First-principles data

According to r2SCAN meta-GGA, MnTcSi14N32 (P-1) has a bulk modulus of 338 GPa.
At the r2SCAN meta-GGA level, Y27Ge53 (C2, #5) shows a density of 5.92 g/cm³, an energy above competing phases of 47 meV/atom, a cohesive energy of 4.61 eV/atom and a states at Fermi level of 0.26 per eV per atom.